{"compound": "GaCr4GeC2", "space_group": "P-6m2, no. 187", "method": "r²SCAN", "maximum atomic magnetic moment μ_max [Bohr magnetons]": 1.95, "magnetization [T]": 0.04, "absolute spin polarisation at the Fermi level [%]": 44, "E(lowest non-FM order) − E(FM) [meV per magnetic atom]": -65}
{"compound": "FeTe2(001)", "space_group": "C2/m, no. 12", "method": "r2SCAN+rVV10", "vacuum work function [eV]": 4.98}
{"compound": "OsCr3O6F2", "space_group": "P21212, no. 18", "method": "r2SCAN+rVV10", "calculated Eg [eV]": 0.61}
{"compound": "ZnGe2P2", "space_group": "I41/amd, no. 141", "method": "r2SCAN+rVV10", "total magnetic moment per atom [μB per atom]": 0.00}
{"compound": "Ca3P2", "space_group": "P-3m1, no. 164", "method": "r²SCAN", "mean atomic volume [Å³/atom]": 26.5}
{"compound": "GaMnSi", "space_group": "I4/mmm, no. 139", "method": "r²SCAN", "density [g/cc]": 6.00, "energy above the convex hull of competing phases [meV/atom]": 65, "atomisation energy per atom [eV/atom]": 3.74, "DOS at EF [per eV per atom]": 0.29}
{"compound": "TaTi2S5", "space_group": "P63/mmc, no. 194", "method": "r2SCAN+rVV10", "remark": "the magnetic order is undecided", "maximum atomic magnetic moment μ_max [Bohr magnetons]": 0.56, "magnetization [T]": 0.13, "absolute spin polarisation at the Fermi level [%]": 26, "E(lowest non-FM order) − E(FM) [meV per magnetic atom]": 0.0}
{"compound": "MoLuGe", "space_group": "Cmcm, no. 63", "method": "r²SCAN", "heat of formation [eV/atom]": -0.38}
{"compound": "Al2Pd2Sm", "space_group": "P4/nmm, no. 129", "method": "r²SCAN", "mean atomic volume [Å³/atom]": 18.8}
{"compound": "Cr4Co7Ga3", "space_group": "R-3m", "method": "r²SCAN", "remark": "the magnetic order is undecided", "maximum atomic magnetic moment μ_max [Bohr magnetons]": 1.78, "magnetization [T]": 0.89, "absolute spin polarisation at the Fermi level [%]": 80, "E(lowest non-FM order) − E(FM) [meV per magnetic atom]": 0.0}
{"compound": "Mo9Ge", "space_group": "C2/m", "method": "r²SCAN", "heat of formation [eV/atom]": 0.02}
{"compound": "Cu2As2O7", "space_group": "C2/c", "method": "r2SCAN+U", "maximum atomic magnetic moment μ_max [Bohr magnetons]": 0.75, "magnetization [T]": 0.00, "E(lowest non-FM order) − E(FM) [meV per magnetic atom]": -16}
{"compound": "V3Lu2Ge4", "space_group": "Pnma, no. 62", "method": "r²SCAN", "total magnetic moment per atom [μB per atom]": 0.00}
{"compound": "C3Sb5As", "space_group": "C2/m, no. 12", "method": "r2SCAN+rVV10", "density [g/cc]": 5.85, "energy above the convex hull of competing phases [meV/atom]": 17, "atomisation energy per atom [eV/atom]": 4.45, "DOS at EF [per eV per atom]": 0.07}
{"compound": "NbSbSe4", "space_group": "P3, no. 143", "method": "r2SCAN+rVV10", "remark": "the magnetic order is undecided", "total magnetic moment per atom [μB per atom]": 0.15}
{"compound": "BNO4", "space_group": "P21, no. 4", "method": "HSE", "calculated Eg [eV]": 5.75}
{"compound": "Li3Te2", "space_group": "C2", "method": "r²SCAN", "heat of formation [eV/atom]": -1.07}
{"compound": "NiTeO4", "space_group": "P21/c, no. 14", "system": "transition: Néel", "method": "r2SCAN+U fit to orders", "molecular-field Néel point (fit to ordered spin states) [K]": 65, "Curie–Weiss temperature ΘCW from exchange parameters fitted to magnetic orderings [K]": -61, "width of the magnon spectrum from mapping the energies of magnetic orders onto a spin model [meV]": 18, "magnon velocity from energy mapping [km s⁻¹]": 7.9}
{"compound": "In2CaO2", "space_group": "Cm, no. 8", "method": "r²SCAN", "density [g/cc]": 5.74, "energy above the convex hull of competing phases [meV/atom]": 102, "atomisation energy per atom [eV/atom]": 4.33, "DOS at EF [per eV per atom]": 0.14}
{"compound": "TaFe2As3", "space_group": "P-6m2", "method": "r2SCAN+rVV10", "mean atomic volume [Å³/atom]": 16.5}
{"compound": "Ga4Fe4MnCd3S16", "space_group": "P1, no. 1", "method": "HSE", "heat of formation [eV/atom]": -0.75}
{"compound": "tetragonal Mo5Si3", "space_group": "I4/mcm", "system": "(001) surface", "method": "r²SCAN", "surface energy γ [J/m2]": 2.42}
{"compound": "Fe3TiScSi(20-23)", "space_group": "P63mc, no. 186", "method": "r²SCAN", "surface energy γ [J/m2]": 2.38}
{"compound": "GaNi3As3", "space_group": "Pmn21, no. 31", "method": "r2SCAN+rVV10", "heat of formation [eV/atom]": -0.32}